With WC, we obtain for monoclinic Hf3Zr4N7 (No. 12) a theoretical band gap of 0.00 eV.